Calculated properties

PBEsol ΔSCF on r²SCAN+rVV10 geometries predicts that a C atom (in C5H14NOSn; bonded to 3 H and N; one of 2 alike) of the adsorbed product of the step O-Sn(iPr)(NMe2)2* + H2O → O-Sn(iPr)(NMe2)(OH)* + HNMe2 (earlier: Sn(iPr)(NMe2)3 binds at O-H and loses NMe2 as HNMe2) on InGaZnO4 (amorphous, 6.9 surface OH per nm²) (coverage 0.86 per nm²) (remark: its lab check passed, but had no case like this; one small patch, and a learned potential made the glass; the surface is metastable, as it has a lower form; the product may have lower forms) has a BE(C 1s) relative to E_vac of the surface prior to adsorption (single-line experimental calibration) of 290.39 eV. r²SCAN on r²SCAN+rVV10 geometries predicts that reacted PCl3 (split into Cl2P (on Ge) and Cl (on Ge)) on bare (100)-oriented germanium surface with asymmetric dimers in a primitive (2×2) pattern (coverage 0.78 per nm²) (remark: other products may be lower) has an adsorption-induced vacuum level shift ΔE_vac (relative to the surface without adsorbate) of 0.33 eV.